Calculated properties

Formula, Case, Method, Remark, Electron injection barrier at the electrode from which the polarization points away [eV], Electron Schottky barrier height with polarization pointing toward the interface [eV], Hole SBH at the interface on the tail side of the polarization vector [eV], Schottky barrier for holes ΦBp (P toward the contact) [eV]
a shorted capacitor of polar (Pca21) Hf0.5Zr0.5O2 (001) between Ti-ended TiN(111) electrodes, "8 cation planes thick, ordered alloy, rock-salt TiN strained to fit the film, abrupt single-domain model, polarization counted from cubic fluorite, with Pt in place of the metal of the electrode's first plane at its top interface, polarized away from the top interface", r²SCAN+rVV10, the same calculation in HSE06 missed its lab check; an electrode reconstructed; the film became distorted at an interface, 2.62, 0.56, 1.96, 4.01
short-circuited Mo(110)/Pca2_1-Hf₀.₅Zr₀.₅O₂(001)/Mo(110) heterostructure, "8 cation planes, ordered alloy, bcc Mo strained to fit the film, single-domain abrupt model, P vs cubic fluorite, top-interface electrode layer of Nb instead of Mo, P↓ away from the top", RPBE on r²SCAN+rVV10 geometries, the same calculation in HSE06 missed its lab check, 0.90, 1.46, 3.25, 2.70